Simulation summary

1. C11H8BrN3O (P-1), at 1 gigapascals: LDA (remark: doubtful) hole conductivity effective mass (directional harmonic mean) 2.177 mₑ
2. CoNiCu (P3m1), at 12 GPa: rMS-RPBEl net magnetic moment μ 0.78 μB per atom